[B2GP-PLYP-D3(BJ)//ωB97X-D3(BJ)] reaction CH3Br(g) + e⁻ → CH2Br⁺(g) + H(g) + 2e⁻ (remark: this method's mean absolute error is over its lab check's limit): 0 K thermochemical threshold energy = 12.76 eV
[HSE06] vacancy-compensated Li-doped wurtzite Zn0.67Mg0.33O (Li on 8.33% of cation sites, vacancies on 4.17% of O sites), 0 GPa, Zn28Mg16Li4O46 quasirandom supercell, single configuration, one polar domain (remark: not checked against measurements): piezoelectric tensor element e33 = 1.33 C/m², piezoelectric tensor element e31 = -0.50 C/m², piezoelectric tensor element e15 = -0.39 C/m², effective piezoelectric stress coefficient e31,f of a clamped film = -1.18 C/m²
[PBEsol] MgO in the rock-salt structure with Be occupying 2 of the 16 Mg sites in the cell, one special quasirandom structure, (111) film biaxially strained by -1%, space group P1, pseudocubic a ≤ b ≤ c (remark: the same calculation in PBEsol on the r2SCAN+rVV10 structure missed its lab check): a-axis high-frequency permittivity ε_∞ = 3.19, b-axis optical permittivity = 3.19, optical-frequency dielectric constant for E ∥ c = 3.21
[r2SCAN-D4/SMD//B3LYP-D4] the aqueous cleavage of the Si-O bond of SiH-O at a corner of the cage Si4O6, whose other corners bear H (a cluster model of hydrogen silsesquioxane) by acid hydrolysis with H3O⁺, 3 further explicit waters, etchant at 1 mol/L, associative path (remark: this method missed its lab check; probably too high, as the hydronium must stay beside the bond): free energy of the pre-reaction complex with respect to the isolated reactants at 25 °C = 35.1 kJ/mol, first transition-state free energy referenced to the reactants at infinite separation (silicon–oxygen bond formation, 25 °C) = 62.0 kJ/mol, Gibbs free energy change for forming the intermediate adduct from the separated reactants at 25 °C = 53.4 kJ/mol, ΔG(separated reactants → TS2) for Si–O bond cleavage with 2 transfers of H at 25 °C = 54.0 kJ/mol, Gibbs energy ΔG of the post-reactive complex relative to the reactants at infinite separation (25 °C) = -32.1 kJ/mol
[rev-vdW-DF2] *RuCl4 + *AlH3 → *AlH3Cl + *RuCl3 on Al-terminated RuAl(100) (remark: this method missed its lab check): activation barrier with respect to the separately adsorbed reactants = 0.67 eV
[r2SCAN] O vacancy filled by one H in amorphous In-Ga-Zn oxide, In:Ga:Zn atomic ratio 2:1:3, H attached to both Zn (1.62 Å) and In (1.84 Å), 2.44 Å from the closest O, charge state q = 0 (remark: a learned potential made the glass): Bader charge on H = -0.41 e
[ωB97X-D3(BJ)] gaseous IrH3(CO)3: electric dipole moment = 1.69 D
[HISS] fluorine substituting for oxygen in amorphous indium gallium zinc oxide (In:Ga:Zn = 1:1:4) (remark: a learned potential made the glass; not checked against measurements; the sites that gave a value needn't be typical): intersite standard deviation of the energy change on filling the oxygen vacancy (per ½F2 consumed, vacant site charge 0, filled site charge +1, ε_F at the CBM) = 0.32 eV, intersite standard deviation of the energy change on filling the oxygen vacancy (per ½F2 consumed, vacant site charge +2, filled site charge +1, ε_F at the CBM) = 0.26 eV
[DD-PBE0 on HSE06 geometries] wurtzite AlN, O(i) center, charge -1, spin 1/2, about Cs symmetry, nucleus: Al with 5 N at 1.92 to 2.05 Å, 2.05 Å from the atom with the most spin (remark: this charge is never the stable one): quadrupole coupling constant C_Q(²⁷Al) = 2.22 MHz, atomic spin population (Voronoi partitioning) = 0.018 electrons
[ωB97X-D3(BJ)] gaseous Sn(NHMe)(NEtMe)⁻, doublet, anion of: (ethylmethylamido)(methylamido)tin: zero-point vibrational energy = 4.405 eV
[r2SCAN] the fcc Ir(111) / 6 atomic planes of rock-salt TiN(001) / fcc Ir(111) junction, listed from the bottom up, matched at 16:11:16 surface cells, strained by up to 2.4%, each crystal's close-packed rows turned from the last one's by 4° then 4°, the two leads twinned (remark: an idealized interface): net Bader charge per unit area of the lower Ir = -3.8 e/nm², Q_Bader/A of the TiN = 7.5 e/nm², areal Bader charge density of the top Ir = -3.8 e/nm²
[ωB97M(2)//PBE0-D3(BJ)] gas-phase reaction AuCl(CO) → AuCl + CO (remark: this method missed its lab check): BDE_298 = 217.9 kJ/mol